According to HSE06 ΔSCF on r2SCAN geometries, an O atom (of a hydroxyl; neighbours Zn at 1.98 Å (which has 5 O), Zn at 2.19 Å (5 O), In at 2.28 Å (4 O); H at 0.976 Å; 0.98 Å from the defect) at interstitial H (charge -1; as a hydroxyl; nearest metals Zn at 2.5 Å, Zn at 2.7 Å, In at 2.7 Å, In at 3.0 Å and In at 3.0 Å) in amorphous In-Zn-O with In:Zn = 2:1 (remark: a learned potential made the glass; the structure isn't a minimum in HSE06; it may ionize in a larger cell; metals trap two of the electrons, and in HSE06 such forms are almost never as stable as charge +1; includes a lasting rearrangement of the glass; without the cell's charged background, about 0.2 eV higher per unit of positive charge) has an O 1s BE shift vs. mean O BE of the defect-free film of 0.82 eV.